compound, space group, system, theory, remark, result
"gallium zinc oxide (amorphous, 1 Ga per 5 Zn)", -, "O atom (bonded to 3 Zn; to 4 Zn without the defect; 1.69 Å from the defect) at interstitial H (charge +1; as a hydroxyl; nearest metals Zn at 2.5 Å, Zn at 2.6 Å, Zn at 2.6 Å, Zn at 2.7 Å and Zn at 2.7 Å)", HSE06 on r2SCAN geometries, such values missed their lab check; a learned potential made the glass; includes a lasting rearrangement of the glass, C_Q (e²qQ/h) of ¹⁷O -2.96 MHz
O interstitial near the interface of SiO2 and Si0.5Ge0.5(001) strained to Si, -, "0.9 Å from interface 2 on the Si0.5Ge0.5 side, q = 0: bonded to 1 Ge and 1 Si, q = -2: bonded to 2 Si", HSE06, one site in one model; one charge is only metastable; its rebonding leaves an atom further out short of a bond; its depth differs with its charge; this method missed its lab check, "vertical charge transition level above the Si0.5Ge0.5 VBM (charge -1 → -2) 0.93 eV; Franck-Condon relaxation energy in charge state -2 after the vertical transition from -1 0.09 eV; total mass-weighted displacement, -1/-2 2.0 amu^½ Å"
α-cristobalite SiO2(101) with a single-silanol density of 4.9 nm⁻², -, "band of the C-H stretch of CH2 bonded to two C (the lower in wavenumber of 2 such; one mode per cell) at the reacting site after the step Ru(chd)(CO)3 → Ru(chd)(CO)2* + CO (chd = 1,3-cyclohexadiene), 1.6 nm² supercell", rev-vdW-DF2, such values missed their lab check in r2SCAN+rVV10; the product may have lower forms, harmonic vibrational wavenumber ν̃ 2904 cm⁻¹
monoclinic HfO2, P2_1/c, "complex formed by a H interstitial and an O vacancy defect, 3-coordinate O site, mean O–Hf bond length 2.08 Å, spin-only moments 0 μB (charge +1) and 1 μB (charge 0)", HISS, one charge is never the lowest (negative U); from an extrapolated curve; such values missed their lab check, "Franck–Condon energy E_FC in final charge state 0, from the ground-state geometry of initial charge state +1 0.87 eV; Huang–Rhys factor S for relaxation in charge state 0 from the geometry of charge state +1 22"
"a 4-atom Mn cluster on TiN(111), with a full layer of O in the places of the next N", -, "lowest form found, unreacted with the surface", PBEsol, the same calculation in r2SCAN+rVV10 missed its lab check; an idealized termination, "E_b/n relative to isolated adatoms (positive = attractive) -0.19 eV; adatom detachment energy (one atom, final state an isolated adatom) -0.22 eV; energy released per atom on forming the adsorbed cluster from free gas-phase atoms (positive if exothermic) 2.83 eV; energy required to break up into separate 2- and 2-atom clusters on the surface 0.29 eV"
IrO2 (iridium oxide), P4_2/mnm, "Mo substitutional on Ir, chemical potentials bounded by the elemental phases or spontaneous vacancy formation, competing compounds not considered", r2SCAN, not checked against measurements, dissolution energy of Mo from bulk Mo (Ir-rich) -3.39 eV; dissolution energy of Mo from bulk Mo (O-rich) -6.25 eV
the reaction Si2H6* → SiH3SiH2* + H* on Ni/Si-terminated NiSi(111) precovered with 1.9 Me-amd per nm², -, "1.54 nm² cell, Me-amd: N,N'-dimethylacetamidinate", rev-vdW-DF2, "not checked against measurements; an adsorbed state may be short-lived; the layer rearranges into a higher form than its reference, and a lower one may exist; the search may have missed a lower arrangement of the layer", ΔE_rxn (species adsorbed separately) -1.11 eV
cubic O3Y2, Ia-3, "complex formed by a Ca substitutional on Y and an Al substitutional on Y, C1 geometry, q = -1", PBEsol at r2SCAN's lattice, -, ⟨d(Al–O)⟩ over 4 O neighbors of the defect Al 1.877 Å
reaction Ru(chd)* → Ru(cyclo[CH2CHCHCHCHCH])* + H* on Ru(10-15) precovered with 13.3 O per nm², -, "1.35 nm² cell, chd: 1,3-cyclohexadiene", RPBE//rev-vdW-DF2, "the layer rearranges into a higher form than its reference, and a lower one may exist; the barrier may be too high, as the path starts above the reactants' lowest state; the search may have missed a lower arrangement of the layer; the barrier may be too low, as DFT didn't follow the whole path; the top lies below the separated reactants or products", activation energy from the adsorbed reactant 0.90 eV; activation energy of the reverse reaction from the separately adsorbed products -0.07 eV
"indium gallium oxide (amorphous, 3 In per 1 Ga)", -, "O atom (bonded to 4 In; to 5 In without the defect; 2.55 Å from the defect) at an O vacancy (charge +2; the missing O was bonded to 3 In and 1 Ga; nearest metals In at 2.1 Å, Ga at 2.4 Å, In at 2.5 Å, In at 2.7 Å and Ga at 3.3 Å)", r2SCAN, such values missed their lab check; a learned potential made the glass, C_Q (e²qQ/h) of ¹⁷O -2.51 MHz; quadrupolar asymmetry 0.80
AlN (aluminum nitride), -, "complex formed by a N self-interstitial and a Ge substitutional on Al, charge +1, Cs symmetry, local vibrational mode: the only one, mainly a stretch of N-N", HSE06 at r2SCAN's lattice, -, ω_harm 1353 cm⁻¹
MgO (magnesium oxide), -, "Ti substitutional on Mg, total magnetic moment 0 μB for q = +2 and 1 μB for q = +1", HSE06, "the carrier changes its orbital on the way; such barriers missed their lab check, and real ones can be far lower", "ΔE_b for e⁻ capture (Marcus), initial charge state +2 0.91 eV; classical barrier to hole trapping by the defect in charge state +1, from configuration-coordinate curves 0.68 eV; non-radiative hole-capture barrier by Marcus theory, starting from charge state +1 0.60 eV"